Cs2AgF5 (P4/mmm) by TM (remark: doubtful: it includes the strain energy of another functional's geometry) → heat of formation -2.06 eV atom⁻¹
ordered Hf₂CoNiSi₂.₅Ge₁.₅ (Cm) by SevenNet-l3i5 (machine-learned potential) → heat of formation -0.54 eV atom⁻¹
Ba₂PtNi (R3m) by r2SCAN meta-GGA (remark: doubtful: it includes the strain energy of another functional's geometry) → heat of formation -0.46 eV atom⁻¹
Sb₆SeTe₈ (C2/m), 2D form, layer number N = 1 by r²SCAN+D3(BJ) → heat of formation -0.09 eV atom⁻¹
ordered Hf₀.₅Zr₀.₅N (P-6m2) by GGA-PBEsol → heat of formation -1.93 eV atom⁻¹
Sc₃Rh₂ (P-3m1) by DFT-LDA (remark: doubtful: it includes the strain energy of another functional's geometry) → heat of formation -0.75 eV atom⁻¹
ordered Mg₀.₂₅Cd₀.₅Hg₀.₂₅Te (I-4) by SCAN+rVV10 → heat of formation -0.49 eV atom⁻¹
CaPdBi (F-43m) by r²SCAN-L (remark: doubtful: it includes the strain energy of another functional's geometry) → heat of formation -0.72 eV atom⁻¹